According to r²SCAN+rVV10//rev-vdW-DF2, the bond-breaking step (CH3)2NNH2* → CH3N(CH2)NH2* + hydrogen adatom on molybdenum (110) with a preadsorbed CH2CHCHCH2 density of 1.8 nm⁻² (simulation cell of 1.12 nm² in the surface plane) (remark: the same calculation in rev-vdW-DF2 missed its lab check on clean surfaces' barriers; any barrier to entering the layer is left out) has an E_a,app (from the gas-phase reactant) of -1.16 eV.
According to r²SCAN+rVV10//rev-vdW-DF2, the reaction O2* → 2 O* on Ru(10-15) precovered with 8.9 O per nm² (1.35 nm² cell) (remark: the same calculation in rev-vdW-DF2 missed its lab check on clean surfaces' barriers; the layer rearranges into a higher form than its reference, and a lower one may exist; the search may have missed a lower arrangement of the layer; any barrier to entering the layer is left out) has an E_a,app (from the gas-phase reactant) of -1.29 eV.
At the RPBE//rev-vdW-DF2 level, the loss of one H atom from adsorbed SiH4 to the Cu(111) surface, leaving SiH3* and H* shows an E_a,app (from the gas-phase reactant) of 0.40 eV.
According to r²SCAN+rVV10//rev-vdW-DF2, the surface step SiH3OC(CH3)(CHC(CH3)(O))* → SiH2OC(CH3)(CHC(CH3)(O))* + H* on the Si-terminated NiSi2(111) surface (remark: the same calculation in rev-vdW-DF2 missed its lab check) has an E_a,app (from the gas-phase reactant) of -1.23 eV.
According to r²SCAN+rVV10//rev-vdW-DF2, the reaction Cu(hfac)2* → Cu(CF3C(O)CC(CF3)O)(hfac)* + H* on Al-terminated θ-CuAl2(001) precovered with 3.8 CH3 per nm² (1.83 nm² cell, hfac: hexafluoroacetylacetonate) (remark: the same calculation in rev-vdW-DF2 missed its lab check on clean surfaces' barriers; the surface itself rearranges; the search may have missed a lower arrangement of the layer) has an E_a,app (from the gas-phase reactant) of -3.64 eV.
At the rev-vdW-DF2 level, the reaction Al(CH2CHCH2)(N(CH3)2)2* → Al(CH2CHCH2)(N(CH3)2)* + N(CH3)2* on Al/Co-terminated CoAl(110) (remark: this method missed its lab check) shows an E_a,app (from the gas-phase reactant) of -2.83 eV.
At the RPBE//rev-vdW-DF2 level, MoOBr4(ads) → MoBr4(ads) + O(ads) on Si-terminated tetragonal MoSi2(112) (remark: a lower path, on which other bonds change too, may exist; only an estimate, as no saddle converged) shows an E_a,app (from the gas-phase reactant) of -1.24 eV.
At the RPBE//rev-vdW-DF2 level, CO2(ads) → CO(ads) + O(ads) on Rh(211) at an O precoverage of 15.0 nm⁻² (simulation cell of 1.07 nm² in the surface plane) (remark: the barrier may be too high, as the path starts above the reactants' lowest state; the layer rearranges into a higher form than its reference, and a lower one may exist; the search may have missed a lower arrangement of the layer) shows an E_a,app (from the gas-phase reactant) of 3.30 eV.
According to optB88-vdW//rev-vdW-DF2, *CH3NH2 → *CH3 + *NH2 on the Al-terminated (100) facet of RuAl (remark: the same calculation in rev-vdW-DF2 missed its lab check) has an E_a,app (from the gas-phase reactant) of 0.59 eV.
At the RPBE//rev-vdW-DF2 level, the reaction Ni(CO)4* → Ni(CO)3* + CO* on Al/Ni-terminated NiAl(110) shows an E_a,app (from the gas-phase reactant) of 0.91 eV.
At the RPBE//rev-vdW-DF2 level, the reaction RuCp2* → Ru(cyclo[CCHCHCHCH])(Cp)* + H* on Ru/Si-terminated CsCl-type RuSi(110) (remark: the barrier may be too low, as DFT didn't follow the whole path) shows an E_a,app (from the gas-phase reactant) of 1.07 eV.
According to rev-vdW-DF2, C2H4* → CH2CH* + H* on N-precovered Al/Sc-terminated Al3Sc(111) (13.8 N/nm²) (simulation cell of 1.16 nm² in the surface plane) (remark: this method missed its lab check on clean surfaces' barriers; the layer has a lower arrangement that the search missed; the barrier may be too high, as the path starts above the reactants' lowest state; the surface itself rearranges; counts from the reactant's rearranged layer; the top may be too high, as its layer is in a higher form than the reactant's; the layer is metastable) has an E_a,app (from the gas-phase reactant) of 0.46 eV and a ΔE_a,app (covered − clean), with gas-phase reference states of 0.44 eV.
According to optB88-vdW//rev-vdW-DF2, the reaction Si2H6* → SiH3SiH2* + H* on Si-terminated ZrSi2(021) (axes c < a < b) (remark: the same calculation in rev-vdW-DF2 missed its lab check) has an E_a,app (from the gas-phase reactant) of -0.36 eV.
According to optB88-vdW//rev-vdW-DF2, the reaction Ti(CH3CH(CH3)O)4* → Ti(CH3CH(CH3)O)3(CH3C(CH3)O)* + H* on Al-terminated Al3Ti(110) precovered with 5.9 CH3 per nm² (simulation cell of 1.87 nm² in the surface plane) (remark: the same calculation in rev-vdW-DF2 missed its lab check on clean surfaces' barriers; the barrier may be too low, as DFT didn't follow the whole path) has an E_a,app (from the gas-phase reactant) of 0.78 eV.
According to RPBE//rev-vdW-DF2, the reaction Ir(MeCp)(chd)* → Ir(cyclo[C(CH2)CHCHCHCH])(chd)* + H* on Ir(111) (chd: 1,3-cyclohexadiene) has an E_a,app (from the gas-phase reactant) of 1.11 eV.
At the optB88-vdW//rev-vdW-DF2 level, the reaction SiH4* → SiH3* + H* on Co/Si-terminated CoSi(100) precovered with 20.5 Co per nm² (1.17 nm² cell) (remark: the same calculation in rev-vdW-DF2 missed its lab check on clean surfaces' barriers; the barrier may be too low, as DFT didn't follow the whole path) shows an E_a,app (from the gas-phase reactant) of -1.59 eV.